Computed values

HSE gives wurtzite GaN with 8.33% Li and 8.33% Nb on the cation sublattice (0 GPa, Ga40Li4Nb4N48 quasirandom supercell, single configuration, one polar domain) (remark: the same calculation in r2SCAN+rVV10 missed its lab check) a piezoelectric coefficient d33 of 3.6 pm/V, a piezoelectric coefficient d31 of -1.7 pm/V, a piezoelectric coefficient d15 of -2.4 pm/V and a piezoelectric strain coefficient d33,f of a laterally clamped film, along c of 2.52 pm/V. r²SCAN predicts that Sc-doped wurtzite GaN with Sc on 25% of cation sites (0 GPa, Ga36Sc12N48 quasirandom supercell, single configuration, one polar domain) (remark: the same calculation in r2SCAN+rVV10 missed its lab check) has a piezoelectric coefficient d33 of 8.2 pm/V, a piezoelectric coefficient d31 of -3.3 pm/V, a piezoelectric coefficient d15 of -3.0 pm/V and a piezoelectric strain coefficient d33,f of a laterally clamped film, along c of 5.30 pm/V. r²SCAN+rVV10 predicts that polar orthorhombic (space group No. 29) ZrO2 co-substituted with Gd (6.25% of cation sites) and Ge (3.12% of cation sites) plus compensating O-site vacancies (1.56% of O sites) (fully relaxed (zero stress), one Zr29Gd2GeO63 SQS realization, single ferroelectric domain, Voigt axes 1 ∥ long lattice vector and 3 ∥ P counted from fluorite) (remark: not checked against measurements; functionals disagree widely) has a piezoelectric coefficient d33 of -1.8 pm/V and a piezoelectric strain coefficient d33,f of a laterally clamped film, along c of -3.08 pm/V. r²SCAN+rVV10 predicts that Cd-doped wurtzite ZnS with Cd on 25% of cation sites (0 GPa, Zn36Cd12S48 quasirandom supercell, single configuration, one polar domain) (remark: not checked against measurements) has a piezoelectric coefficient d33 of 3.9 pm/V, a piezoelectric coefficient d31 of -2.3 pm/V, a piezoelectric coefficient d15 of -6.7 pm/V and a piezoelectric strain coefficient d33,f of a laterally clamped film, along c of 2.30 pm/V. r²SCAN+rVV10 gives wurtzite GaN with 8.33% of the anions replaced by As (fully relaxed Ga48N44As4 supercell, single-domain) (remark: this method missed its lab check) a piezoelectric coefficient d33 of 2.7 pm/V, a piezoelectric coefficient d31 of -1.3 pm/V, a piezoelectric coefficient d15 of -2.8 pm/V and a piezoelectric strain coefficient d33,f of a laterally clamped film, along c of 2.07 pm/V. LDA gives Y-doped wurtzite AlN with Y on 16.7% of cation sites (0 GPa, Al40Y8N48 quasirandom supercell, single configuration, one polar domain) (remark: the same calculation in r2SCAN+rVV10 missed its lab check) a piezoelectric coefficient d33 of 11.5 pm/V, a piezoelectric coefficient d31 of -4.9 pm/V, a piezoelectric coefficient d15 of -4.7 pm/V and a piezoelectric strain coefficient d33,f of a laterally clamped film, along c of 7.12 pm/V. GGA-PBEsol predicts that polar orthorhombic (Pca21) ZrO2 with Gd on 12.5% of the cation sites, Si on 6.25% of the cation sites and compensating vacancies on 3.12% of the O sites (stress-free, one quasi-random Zr26Gd4Si2O62 cell, single domain, axis 1 the long one and 3 along the polarization as counted from fluorite) (remark: not checked against measurements; the polar phase is strongly distorted; functionals disagree widely) has a piezoelectric coefficient d33 of -3.6 pm/V and a piezoelectric strain coefficient d33,f of a laterally clamped film, along c of -1.75 pm/V. GGA-PBEsol predicts that wurtzite AlN with 12.5% Sr and 12.5% Zr on the cation sublattice (0 GPa, Al36Sr6Zr6N48 quasirandom supercell, single configuration, one polar domain) (remark: the same calculation in r2SCAN+rVV10 missed its lab check) has a piezoelectric coefficient d33 of 10.3 pm/V, a piezoelectric coefficient d31 of -4.5 pm/V, a piezoelectric coefficient d15 of -5.0 pm/V and a piezoelectric strain coefficient d33,f of a laterally clamped film, along c of 6.26 pm/V. HSE predicts that w-AlN with 12.5% of the cation sites occupied by Mg and 12.5% by Zr (dopants in fully substituted c-axis columns) (fully relaxed Al36Mg6Zr6N48 supercell, single-domain) (remark: the same calculation in r2SCAN+rVV10 missed its lab check) has a piezoelectric coefficient d33 of 10.2 pm/V, a piezoelectric coefficient d31 of -4.0 pm/V, a piezoelectric coefficient d15 of -2.6 pm/V and a piezoelectric strain coefficient d33,f of a laterally clamped film, along c of 7.03 pm/V. LDA gives Yb-doped wurtzite AlN with Yb on 16.7% of cation sites (0 GPa, Al40Yb8N48 quasirandom supercell, single configuration, one polar domain) (remark: the same calculation in r2SCAN+rVV10 missed its lab check) a piezoelectric coefficient d33 of 11.8 pm/V, a piezoelectric coefficient d31 of -4.8 pm/V, a piezoelectric coefficient d15 of -3.8 pm/V and a piezoelectric strain coefficient d33,f of a laterally clamped film, along c of 7.32 pm/V. r²SCAN+rVV10 gives polar orthorhombic (Pca21) HfO2 with Ce on 6.25% of the cation sites (stress-free, one quasi-random Hf30Ce2O64 cell, single domain, axis 1 the long one and 3 along the polarization as counted from fluorite) (remark: not checked against measurements) a piezoelectric coefficient d33 of -2.4 pm/V, a piezoelectric coefficient d31 of -2.4 pm/V, a piezoelectric coefficient d32 of -1.8 pm/V, a piezoelectric coefficient d15 of -2.2 pm/V, a piezoelectric coefficient d24 of 6.7 pm/V and a piezoelectric strain coefficient d33,f of a laterally clamped film, along c of -3.79 pm/V. HSE predicts that B-doped wurtzite Ga0.75Sc0.25N with B on 2.08% of cation sites (0 GPa, Ga35Sc12BN48 quasirandom supercell, single configuration, one polar domain) (remark: the same calculation in r2SCAN+rVV10 missed its lab check) has a piezoelectric coefficient d33 of 8.3 pm/V, a piezoelectric coefficient d31 of -3.3 pm/V, a piezoelectric coefficient d15 of -2.7 pm/V and a piezoelectric strain coefficient d33,f of a laterally clamped film, along c of 5.40 pm/V. GGA-PBEsol predicts that Gd/F co-substituted polar orthorhombic HfO2, Gd at 6.25% of the cation sublattice and F at 3.12% of the anion sublattice (fully relaxed (zero stress), one Hf30Gd2O62F2 SQS realization, single ferroelectric domain, Voigt axes 1 ∥ long lattice vector and 3 ∥ P counted from fluorite) (remark: not checked against measurements) has a piezoelectric coefficient d33 of -2.0 pm/V, a piezoelectric coefficient d31 of -2.8 pm/V, a piezoelectric coefficient d32 of -1.7 pm/V, a piezoelectric coefficient d15 of -2.6 pm/V, a piezoelectric coefficient d24 of 8.1 pm/V and a piezoelectric strain coefficient d33,f of a laterally clamped film, along c of -3.41 pm/V. r²SCAN gives Pca2₁ ZrO2 with Si on 12.5% of cation sites, the dopants filling neighbouring cation planes one after another along a (mechanically free, Zr28Si4O64 cell, monodomain, long axis as 1, polarization as 3, sign of P taken from the fluorite reference) (remark: not checked against measurements; functionals disagree widely) a piezoelectric coefficient d33 of -2.1 pm/V and a piezoelectric strain coefficient d33,f of a laterally clamped film, along c of -3.50 pm/V. HSE gives polar o-ZrO2 with 3.12% of the cations replaced by C (fully relaxed (zero stress), one Zr31CO64 SQS realization, single ferroelectric domain, Voigt axes 1 ∥ long lattice vector and 3 ∥ P counted from fluorite) (remark: not checked against measurements) a piezoelectric coefficient d33 of -0.8 pm/V, a piezoelectric coefficient d31 of -4.3 pm/V, a piezoelectric coefficient d32 of -2.5 pm/V, a piezoelectric coefficient d15 of -4.1 pm/V, a piezoelectric coefficient d24 of 6.4 pm/V and a piezoelectric strain coefficient d33,f of a laterally clamped film, along c of -2.77 pm/V. GGA-PBEsol gives wurtzite Al0.67Sc0.33N with 4.17% Ca and 4.17% Si on the cation sublattice (0 GPa, Al28Sc16Si2Ca2N48 quasirandom supercell, single configuration, one polar domain) (remark: the same calculation in r2SCAN+rVV10 missed its lab check) a piezoelectric coefficient d33 of 27.4 pm/V, a piezoelectric coefficient d31 of -10.2 pm/V, a piezoelectric coefficient d15 of -3.3 pm/V and a piezoelectric strain coefficient d33,f of a laterally clamped film, along c of 13.32 pm/V. r²SCAN gives polar orthorhombic (Pca21) HfO2 with Bi on 12.5% of the cation sites and compensating vacancies on 3.12% of the O sites (stress-free, one quasi-random Hf28Bi4O62 cell, single domain, axis 1 the long one and 3 along the polarization as counted from fluorite) (remark: not checked against measurements) a piezoelectric coefficient d33 of -1.9 pm/V, a piezoelectric coefficient d31 of -6.9 pm/V, a piezoelectric coefficient d32 of -1.5 pm/V, a piezoelectric coefficient d15 of -8.6 pm/V, a piezoelectric coefficient d24 of 6.5 pm/V and a piezoelectric strain coefficient d33,f of a laterally clamped film, along c of -4.13 pm/V. GGA-PBEsol predicts that wurtzite Al0.75Sc0.25N with 8.33% Zn and 8.33% Ti on the cation sublattice (0 GPa, Al28Sc12Ti4Zn4N48 quasirandom supercell, single configuration, one polar domain) (remark: the same calculation in r2SCAN+rVV10 missed its lab check) has a piezoelectric coefficient d33 of 26.2 pm/V, a piezoelectric coefficient d31 of -9.5 pm/V, a piezoelectric coefficient d15 of -2.7 pm/V and a piezoelectric strain coefficient d33,f of a laterally clamped film, along c of 13.41 pm/V. r²SCAN gives polar orthorhombic (Pca21) ZrO2 with La on 12.5% of the cation sites and Ta on 12.5% of the cation sites (stress-free, one quasi-random Zr24La4Ta4O64 cell, single domain, axis 1 the long one and 3 along the polarization as counted from fluorite) (remark: not checked against measurements; the polar phase is strongly distorted; uncertain, as one strain is very soft; functionals disagree widely) a piezoelectric coefficient d33 of -10.9 pm/V. HSE predicts that wurtzite GaN with Sc on 45.8% of the cation sites (stress-free, one quasi-random Ga26Sc22N48 cell, single domain) (remark: the same calculation in r2SCAN+rVV10 missed its lab check) has a piezoelectric coefficient d33 of 21.2 pm/V, a piezoelectric coefficient d31 of -7.7 pm/V, a piezoelectric coefficient d15 of -2.5 pm/V and a piezoelectric strain coefficient d33,f of a laterally clamped film, along c of 10.88 pm/V. LDA predicts that wurtzite AlN with Y on 33.3% of the cation sites (stress-free, one quasi-random Al32Y16N48 cell, single domain) (remark: the same calculation in r2SCAN+rVV10 missed its lab check) has a piezoelectric coefficient d33 of 21.1 pm/V, a piezoelectric coefficient d31 of -9.0 pm/V, a piezoelectric coefficient d15 of -5.9 pm/V and a piezoelectric strain coefficient d33,f of a laterally clamped film, along c of 10.60 pm/V. r²SCAN+rVV10 predicts that wurtzite AlN with Ca on 8.33% of the cation sites and Hf on 8.33% of the cation sites (stress-free, one quasi-random Al40Ca4Hf4N48 cell, single domain) (remark: this method missed its lab check) has a piezoelectric coefficient d33 of 8.9 pm/V, a piezoelectric coefficient d31 of -3.6 pm/V, a piezoelectric coefficient d15 of -3.4 pm/V and a piezoelectric strain coefficient d33,f of a laterally clamped film, along c of 5.96 pm/V. r²SCAN gives wurtzite GaN with 4.17% Ca and 4.17% Si on the cation sublattice (0 GPa, Ga44Ca2Si2N48 quasirandom supercell, single configuration, one polar domain) (remark: the same calculation in r2SCAN+rVV10 missed its lab check) a piezoelectric coefficient d33 of 2.8 pm/V, a piezoelectric coefficient d31 of -1.4 pm/V, a piezoelectric coefficient d15 of -3.3 pm/V and a piezoelectric strain coefficient d33,f of a laterally clamped film, along c of 2.03 pm/V. r²SCAN+rVV10 predicts that vacancy-compensated Gd-doped Pca2₁ Hf0.5Zr0.5O2, Gd on 12.5% of cation sites and vacancies on 3.12% of O sites (fully relaxed (zero stress), one Hf14Zr14Gd4O62 SQS realization, single ferroelectric domain, Voigt axes 1 ∥ long lattice vector and 3 ∥ P counted from fluorite) (remark: not checked against measurements) has a piezoelectric coefficient d33 of -1.5 pm/V, a piezoelectric coefficient d31 of 2.1 pm/V, a piezoelectric coefficient d32 of -3.4 pm/V, a piezoelectric coefficient d15 of 3.9 pm/V, a piezoelectric coefficient d24 of 9.9 pm/V and a piezoelectric strain coefficient d33,f of a laterally clamped film, along c of -2.07 pm/V. HSE predicts that Mg-doped wurtzite BeO with Mg on 25% of cation sites (0 GPa, Be36Mg12O48 quasirandom supercell, single configuration, one polar domain) (remark: not checked against measurements) has a piezoelectric coefficient d33 of 5.9 pm/V, a piezoelectric coefficient d31 of -2.7 pm/V, a piezoelectric coefficient d15 of -1.7 pm/V and a piezoelectric strain coefficient d33,f of a laterally clamped film, along c of 3.95 pm/V. r²SCAN+rVV10 predicts that wurtzite AlN with 4.17% Be and 4.17% Sn on the cation sublattice (0 GPa, Al44Be2Sn2N48 quasirandom supercell, single configuration, one polar domain) (remark: this method missed its lab check) has a piezoelectric coefficient d33 of 5.2 pm/V, a piezoelectric coefficient d31 of -2.1 pm/V, a piezoelectric coefficient d15 of -2.6 pm/V and a piezoelectric strain coefficient d33,f of a laterally clamped film, along c of 3.98 pm/V. r²SCAN predicts that polar orthorhombic (space group No. 29) ZrO2 co-substituted with Al (3.12% of cation sites) and Y (3.12% of cation sites) plus compensating O-site vacancies (1.56% of O sites) (fully relaxed (zero stress), one Zr30AlYO63 SQS realization, single ferroelectric domain, Voigt axes 1 ∥ long lattice vector and 3 ∥ P counted from fluorite) (remark: not checked against measurements) has a piezoelectric coefficient d33 of -2.0 pm/V, a piezoelectric coefficient d31 of -4.6 pm/V, a piezoelectric coefficient d32 of -2.5 pm/V, a piezoelectric coefficient d15 of -3.9 pm/V, a piezoelectric coefficient d24 of 10.5 pm/V and a piezoelectric strain coefficient d33,f of a laterally clamped film, along c of -3.93 pm/V. GGA-PBEsol gives polar orthorhombic (space group No. 29) HfO2 co-substituted with La (6.25% of cation sites) and Gd (6.25% of cation sites) plus compensating O-site vacancies (3.12% of O sites) (fully relaxed (zero stress), one Hf28La2Gd2O62 SQS realization, single ferroelectric domain, Voigt axes 1 ∥ long lattice vector and 3 ∥ P counted from fluorite) (remark: not checked against measurements) a piezoelectric coefficient d33 of -1.4 pm/V, a piezoelectric coefficient d31 of 1.9 pm/V, a piezoelectric coefficient d32 of -2.7 pm/V, a piezoelectric coefficient d15 of 1.7 pm/V, a piezoelectric coefficient d24 of 14.7 pm/V and a piezoelectric strain coefficient d33,f of a laterally clamped film, along c of -1.75 pm/V. r²SCAN predicts that vacancy-compensated Ni-doped Pca2₁ HfO2, Ni on 3.12% of cation sites and vacancies on 1.56% of O sites (fully relaxed (zero stress), one Hf31NiO63 SQS realization, single ferroelectric domain, Voigt axes 1 ∥ long lattice vector and 3 ∥ P counted from fluorite) (remark: not checked against measurements) has a piezoelectric coefficient d33 of -1.4 pm/V, a piezoelectric coefficient d31 of -3.5 pm/V, a piezoelectric coefficient d32 of -1.8 pm/V, a piezoelectric coefficient d15 of -3.3 pm/V, a piezoelectric coefficient d24 of 6.5 pm/V and a piezoelectric strain coefficient d33,f of a laterally clamped film, along c of -2.90 pm/V. r²SCAN predicts that wurtzite AlN with Mg on 16.7% of the cation sites and V on 8.33% of the cation sites (stress-free, one quasi-random Al36Mg8V4N48 cell, single domain) (remark: the same calculation in r2SCAN+rVV10 missed its lab check) has a piezoelectric coefficient d33 of 7.2 pm/V, a piezoelectric coefficient d31 of -2.7 pm/V, a piezoelectric coefficient d15 of -2.2 pm/V and a piezoelectric strain coefficient d33,f of a laterally clamped film, along c of 5.21 pm/V. HSE gives wurtzite GaN with Zn on 12.5% of the cation sites and Zr on 12.5% of the cation sites (stress-free, one quasi-random Ga36Zn6Zr6N48 cell, single domain) (remark: the same calculation in r2SCAN+rVV10 missed its lab check) a piezoelectric coefficient d33 of 8.2 pm/V, a piezoelectric coefficient d31 of -3.3 pm/V, a piezoelectric coefficient d15 of -3.1 pm/V and a piezoelectric strain coefficient d33,f of a laterally clamped film, along c of 5.61 pm/V. GGA-PBEsol gives Hf0.5Zr0.5O2 (polar orthorhombic, Pca2_1) with Sc on 6.25% of cation sites and O-site vacancies of which 1.56% of O sites are compensating and 3.12% uncompensated (fully relaxed (zero stress), one Hf15Zr15Sc2O61 SQS realization, single ferroelectric domain, Voigt axes 1 ∥ long lattice vector and 3 ∥ P counted from fluorite) (remark: not checked against measurements) a piezoelectric coefficient d33 of -3.3 pm/V, a piezoelectric coefficient d31 of -1.6 pm/V, a piezoelectric coefficient d32 of -2.2 pm/V, a piezoelectric coefficient d15 of -2.4 pm/V, a piezoelectric coefficient d24 of 8.6 pm/V and a piezoelectric strain coefficient d33,f of a laterally clamped film, along c of -4.55 pm/V.